Simulation summary

Q: What does PBEsol give for orthorhombic Al3 Ga1 In1 Ir1 Nd1 (space group Fmmm, #69) (remark: not the ground state)?
A: The average bond length from Al to its 3 closest atoms is 2.582 Å.